Simulation summary

PBEsol gives lead incorporated on the gallium sublattice (Pb_Ga) (site 2 of 3) in ScIn2Ga3N6 (scandium indium gallium nitride) (space group No. 156) (dopant: Pb, 8.33%) a calculated gap between the highest occupied and lowest unoccupied levels of 0.000 eV.

PBEsol predicts that Sr2Cu2ZrSe5 (strontium copper zirconium selenide) (space group No. 12) has a calculated gap between the highest occupied and lowest unoccupied levels of 0.000 eV.

DSH predicts that V substituting for Cr in ScAgH4Cr2O10 (space group P-1) (1 in 6) has a calculated gap between the highest occupied and lowest unoccupied levels of 2.845 eV, a total spin moment per cell of 1 μ_B and a max. atomic spin moment ms of 0.611 μ_B.

r2SCAN+rVV10 predicts that Cu substituting for Mg in Rb2MgZn2Se4 (space group C2/m) (1 in 4) has a calculated gap between the highest occupied and lowest unoccupied levels of 0.640 eV.

r2SCAN+D4 predicts that Cd2Hg5Te7 (cadmium mercury telluride) (space group No. 119) has a calculated gap between the highest occupied and lowest unoccupied levels of 0.000 eV.

r2SCAN+rVV10 predicts that tin incorporated on the palladium sublattice (Sn_Pd) in ZrPdSi (zirconium palladium silicide) (space group No. 62) (substitution level 1/8) has a calculated gap between the highest occupied and lowest unoccupied levels of 0.000 eV.

r2SCAN+SOC gives α-PbO2 (space group Pbcn) a calculated gap between the highest occupied and lowest unoccupied levels of 0.000 eV.

RS-DDH gives tin incorporated on the magnesium sublattice (Sn_Mg) in MgC2 (magnesium carbide) (space group No. 136) (substitution level 1/8) a calculated gap between the highest occupied and lowest unoccupied levels of 2.039 eV.

LDA predicts that Si substituting for In (next to 4 P) in In3Ga3P2As4 (space group P3m1) (1 in 9) has a calculated gap between the highest occupied and lowest unoccupied levels of 0.000 eV.

AM05 gives vanadium incorporated on the molybdenum sublattice in monoclinic Mo2HfO8 (space group No. 15) (substitution level 1/8) a calculated gap between the highest occupied and lowest unoccupied levels of 0.125 eV.

HSE06 predicts that antimony incorporated on the tin sublattice (Sb_Sn) in AgBiSnS4 (silver bismuth tin sulfide) (space group No. 74) (substitution level 1/4) has a calculated gap between the highest occupied and lowest unoccupied levels of 0.000 eV.

PBEsol gives a neutral In vacancy (site 5 of 7) in In7N2PAs4 (space group Imm2) (28-atom cell) a calculated gap between the highest occupied and lowest unoccupied levels of 0.000 eV.

optPBE-vdW predicts that bismuth incorporated on the sulfur sublattice (Bi_S) (site 4 of 4) in HgCd4S4Se (space group No. 1) (substitution level 1/12) (remark: doubtful: the moment doesn't fit the electron count, so bands are partly filled on this k-mesh) has a calculated gap between the highest occupied and lowest unoccupied levels of 0.000 eV.

r2SCAN predicts that Au substituting for Al in Mn2CoAl (space group F-43m) (25% Au) has a calculated gap between the highest occupied and lowest unoccupied levels of 0.000 eV.

DD-r2SCANH predicts that a neutral antimony vacancy (V_Sb) in Al5P4Sb (space group No. 82) (calculated in a cell of 40 atoms) has a calculated gap between the highest occupied and lowest unoccupied levels of 1.154 eV, a total spin moment per cell of 1 μ_B and a max. atomic spin moment ms of 0.060 μ_B.

BEEF-vdW gives As substituting for S (site 2 of 2) in Mo4S2SeTe5 (space group P3m1) (1 in 6) a calculated gap between the highest occupied and lowest unoccupied levels of 0.000 eV.